compound & case & theory & remark & shift of the onset of the O K-edge absorption (relative to the same atom without the defect) [eV] & shift of the centroid of the O K-edge absorption (relative to the same atom without the defect) [eV] \\
\hline
amorphous InGaZnO4 (a-InGaZnO4) & O atom (of a hydroxyl; neighbours Ga at 1.87 Å (which has 5 O), In at 2.10 Å (6 O); H at 0.995 Å; 1.0 Å from the defect) at interstitial H (charge +1; as a hydroxyl; nearest metals Ga at 2.3 Å, In at 2.6 Å, Ga at 2.6 Å, Zn at 2.7 Å and Ga at 2.9 Å) & r2SCAN with a full core hole & such values missed their lab check; a learned potential made the glass & 2.35 & 1.01 \\